Calculated properties

| crystal | symmetry | method | result |
|---|---|---|---|
| rhombohedral B2 Br8 K1 Tl1 | #148 | r2SCAN+rVV10 | K-site Vzz -0.185 ×10²¹ V/m²; EFG asymmetry (K) 0.00; K NQCC (absolute value) 0.270 MHz; highest nuclear quadrupole resonance frequency of potassium 0.135 MHz; Tl-site Vzz -5.78 ×10²¹ V/m²; EFG asymmetry (Tl) 0.00 |
| monoclinic C7H9N3S | #14 | r2SCAN+rVV10 | S-site Vzz 21.7 ×10²¹ V/m²; EFG asymmetry (S) 0.44; S NQCC (absolute value) 36.4 MHz; highest nuclear quadrupole resonance frequency of sulfur 18.8 MHz |
| trigonal Cd2 Cs3 F9 K1 | #164 | DFT (r2SCAN) | K-site Vzz -1.40 ×10²¹ V/m²; EFG asymmetry (K) 0.00; K NQCC (absolute value) 2.04 MHz; highest nuclear quadrupole resonance frequency of potassium 1.02 MHz; Cd-site Vzz 1.44 ×10²¹ V/m²; EFG asymmetry (Cd) 0.00 |
| tetragonal P2 Rh1 Ru1 Y1 | #119 | DFT (r2SCAN) | Y-site Vzz -2.74 ×10²¹ V/m²; EFG asymmetry (Y) 0.00; Ru-site Vzz -1.37 ×10²¹ V/m²; EFG asymmetry (Ru) 0.00; Ru NQCC (absolute value) 15.2 MHz; highest nuclear quadrupole resonance frequency of ruthenium 4.56 MHz |
| cubic Ca1 O6 Pu1 Rb2 | #225 | DFT (r2SCAN) | Rb-site Vzz 0.00 ×10²¹ V/m²; Ca-site Vzz 0.00 ×10²¹ V/m²; Pu-site Vzz 0.00 ×10²¹ V/m²; O-site Vzz 5.28 ×10²¹ V/m²; EFG asymmetry (O) 0.00; O NQCC (absolute value) 3.27 MHz |
| tetragonal Mo4 Ti1 V1 | #123 | DFT (r2SCAN) | Ti-site Vzz 0.32 ×10²¹ V/m²; EFG asymmetry (Ti) 0.00; Ti NQCC (absolute value) 1.90 MHz; highest nuclear quadrupole resonance frequency of titanium 0.407 MHz; V-site Vzz -0.72 ×10²¹ V/m²; EFG asymmetry (V) 0.00 |
| cubic O1 Sc1 Zr3 | #221 | DFT (r2SCAN) | Sc-site Vzz 0.00 ×10²¹ V/m²; Zr-site Vzz -1.63 ×10²¹ V/m²; EFG asymmetry (Zr) 0.00; Zr NQCC (absolute value) 6.92 MHz; highest nuclear quadrupole resonance frequency of zirconium 2.08 MHz; O-site Vzz 0.00 ×10²¹ V/m² |
| orthorhombic Al1 Cd1 F6 Na1 | #62 | DFT (r2SCAN) | Na-site Vzz 0.61 ×10²¹ V/m²; EFG asymmetry (Na) 0.57; Na NQCC (absolute value) 1.53 MHz; highest nuclear quadrupole resonance frequency of sodium 0.806 MHz; Cd-site Vzz 3.55 ×10²¹ V/m²; EFG asymmetry (Cd) 0.93 |
| Y3FeZn | C2/m | DFT (r2SCAN) | Fe-site Vzz -1.95 ×10²¹ V/m²; EFG asymmetry (Fe) 0.82; Zn-site Vzz 3.87 ×10²¹ V/m²; EFG asymmetry (Zn) 0.27; Zn NQCC (absolute value) 11.4 MHz; highest nuclear quadrupole resonance frequency of zinc 3.37 MHz |
| monoclinic C2 Cs1 N5 | #15 | DFT (r2SCAN) | Cs-site Vzz 5.12 ×10²¹ V/m²; EFG asymmetry (Cs) 0.12; Cs NQCC (absolute value) 0.425 MHz; highest nuclear quadrupole resonance frequency of cesium 0.091 MHz |
| tetragonal Ag2 Ru1 Y2 | #139 | DFT (r2SCAN) | Y-site Vzz 2.14 ×10²¹ V/m²; EFG asymmetry (Y) 0.00; Ru-site Vzz 1.57 ×10²¹ V/m²; EFG asymmetry (Ru) 0.00; Ru NQCC (absolute value) 17.5 MHz; highest nuclear quadrupole resonance frequency of ruthenium 5.25 MHz |
| Mg14NiSn | P-6m2 | DFT (r2SCAN) | Ni-site Vzz 0.67 ×10²¹ V/m²; EFG asymmetry (Ni) 0.00; Ni NQCC (absolute value) 2.61 MHz; highest nuclear quadrupole resonance frequency of nickel 1.30 MHz |